With DFT-PBE, we obtain for BaCaTi₂O₆ (P4mm) a volume of 13 Å³ per atom.
With rev-vdW-DF2, we obtain for PtSiCSn (R3m) (at 16 gigapascals) a lattice constant a of 3.012 Å, a lattice constant c of 21.51 Å, a density of 10.44 g/cm³, a mean distance to the nearest neighbour of 2.039 Å, a shortest distance from Sn to its first shell of neighbours of 2.167 Å and a longest distance from Sn to its first shell of neighbours of 2.167 Å.
With SevenNet-l3i5 (machine-learned potential), we obtain for Li2SrTa2Te7 (I4/mmm) a volume of 28 Å³ per atom.
With HSE06@PBE, we obtain for BaAlSiH (P3m1) (-0.5% (0001) biaxial strain) a computed band gap of 1.2 eV.
Calculations on YSc2In2N5 (Imm2) with r²SCAN+rVV10+SOC (remark: doubtful) yield a hole mass (harmonic mean over directions) of 0.433 m_e.
In the lab, unstrained Si (phase not stated) shows an electron mass of 0.19 m_e (light electrons (smaller of two masses)). With GFN1-xTB (tight binding), we obtain for 4H-Si (P63/mmc) (+3% biaxial strain in the (11-20) plane, other dimensions held) an electron effective mass of 0.39 electron masses.
With SCAN, we obtain for AlB2-type NbB2 (P6/mmm) (+1% uniaxial strain along [1-100]) a density of states within about 0.2 eV of the Fermi level of 0.331 states/eV per atom, a mean Fermi velocity of 8.365 10⁵ m/s, an energy relative to the unstrained cell of 1.601 meV/atom and a uniaxial stress, positive in tension of 5.262 GPa.
Calculations on Ge₂VBiS₅ (P3m1) with HSEsol yield a magnetic moment of 0.2 μB per atom.